wolframite-type ScTaO4 (P2/c), Hf substituting for Ta, 1 in 4 by DFT (r2SCAN) => lattice constant a 4.834 Å, b-axis length 5.702 Å, c-axis lattice parameter 5.155 Å, mean dopant–neighbour distance over the 6 closest atoms 2.087 Å, ΔV_atom/V_atom 1.657 %
Mo₁₀B₄AsP (I422) by DFT (r2SCAN) => average volume per atom 12.6 A^3/atom
Sc-Ag compound ScAg₄ (I4/m), (110) surface, t_film = 13.8 Å by hybrid DFT (HSE06) (remark: doubtful: it includes the strain energy of another functional's geometry) => surface energy 1.23 J m-2
Mo-W-Pd-Pt compound Mo₂W₂Pd₇Pt (Pmm2) by mBEEF (remark: doubtful: it includes the strain energy of another functional's geometry) => excess enthalpy over a mechanical mixture of Pmmn MoWPt₄ and Pmmn MoWPd₄ -6.553 meV per atom
In5PAs4 (Imm2), (010) surface, 10.7 Å film by evGW0@r²SCAN => calculated min. direct gap 1.711 eV
TiSnSe₄ (titanium tin selenide) (P2/c) by PBEsol+DMFT => largest paramagnetic-state d-shell local moment at long times 0.000 Bohr magnetons, largest equal-time local magnetic moment of any d shell 1.449 Bohr magnetons
BaCoAuP (barium cobalt gold phosphide) (P4/nmm), (100) surface, t_film = 5.7 Å by DFT-PBEsol (remark: doubtful: the average over energy may be far from the value at the Fermi level itself, and can even change the other way) => electronic DOS in a window of about ±0.2 eV centered on the Fermi energy 0.590 states/eV per atom
(100)-oriented InAl₂P₂As surface (I4̄m2), t_film = 8.0 Å by r²SCAN+D4 => IP 5.62 eV